Calculated properties

When P at the N position (P_N) in β-Si₃N₄ (on the 6h site with 3 Si neighbours at a mean 1.74 Å) is calculated with r²SCAN (remark: this charge state isn't settled), the nearest-neighbour P–Si distance, charge state -4 is 2.13 angstrom and the displacement of P from the lattice site in charge state -4 is 1.97 angstrom.